Simulation summary

According to DFT-HSE06, the (100) surface of CoPdNi2 (I-4m2) (3.6 Å film) (remark: doubtful: it includes the strain energy of another functional's geometry) has a surface energy per unit area of 1.49 J m⁻². At the DFT-r2SCAN level, the (101̄0) surface plane of MnGe (manganese monogermanide) (P6/mmm) (11.6 Å film) shows a surface energy per unit area of 1.31 J m⁻². According to PET-OMAD-S (machine-learned potential), the (100) surface plane of intermetallic Ta₈Ag (I4/mmm) (9.6 Å film) has a surface energy per unit area of 3.04 J m⁻². According to PET-MAD-S 1.6 (machine-learned potential), the (100) surface plane of MgPb₄S₄Se (Imm2) (4.1 Å film) has a surface energy per unit area of 0.28 J m⁻². According to DFT-HSE06, the (110) surface plane of intermetallic RuIr₈ (I4/mmm) (11.5 Å film) (remark: doubtful: it includes the strain energy of another functional's geometry) has a surface energy per unit area of 3.35 J m⁻². According to DFT-r2SCAN, the (010) surface plane of intermetallic CoCu₂Al₄ (Cm) (4.1 Å film) (remark: doubtful) has a surface energy per unit area of 1.58 J m⁻². At the DFT-PBEsol level, the (101̄0) surface plane of Sc₄Au₃Ge (scandium gold germanide) (R3̄m) (5.5 Å film) shows a surface energy per unit area of 1.30 J m⁻². At the DFT-PBEsol level, the (100) surface plane of intermetallic Fe₅Ir (Cmmm) (8.1 Å film) shows a surface energy per unit area of 2.75 J m⁻². According to DFT-HSE06, the (100) surface plane of intermetallic Au₄Ag₃Sn₂ (C2/m) (8.7 Å film) (remark: doubtful: it includes the strain energy of another functional's geometry) has a surface energy per unit area of 0.64 J m⁻². According to TM, the (110) surface plane of CuAlGe (copper aluminum germanide) (F4̄3m) (4.1 Å film) (remark: doubtful: it includes the strain energy of another functional's geometry) has a surface energy per unit area of 1.23 J m⁻². According to MS1, the (110) surface of BaSrPdAg (F-43m) (16.2 Å film) (remark: doubtful: it includes the strain energy of another functional's geometry) has a surface energy per unit area of 0.43 J m⁻². At the HSEsol+SOC level, the (101̄0) surface plane of intermetallic TaMo₅ (P3̄m1) (3.9 Å film) (remark: doubtful: it includes the strain energy of another functional's geometry) shows a surface energy per unit area of 3.48 J m⁻².